Mo$_2$CSi (space group Pmn2$_1$) by DFT-r2SCAN => lattice constant a 3.010 Å, lattice constant b 6.591 Å, lattice constant c 5.205 Å, density 7.461 g/cm³, mean distance to the nearest neighbour 2.182 Å, shortest distance between two atoms 2.036 Å
Mo$_2$TiSiC$_4$ (space group P3m1), tantalum at the molybdenum position (site 4 of 4), 25% Ta-doped by DFT-r2SCAN => lattice constant a 3.215 Å, lattice constant c 22.21 Å, mean distance from the doped site to its 4 nearest neighbours 2.046 Å, change in volume per atom 1.427 %
InGa2AlO6 (space group R3), Ge substituting for In, 1 in 4 by DFT-PBEsol => lattice constant a 5.059 Å, lattice constant c 13.57 Å, mean distance from the doped site to its 6 nearest neighbours 2.071 Å, change in volume per atom -0.484 %
SnSi7 (space group P-43m) by DFT-PBE => lattice constant a 5.611 Å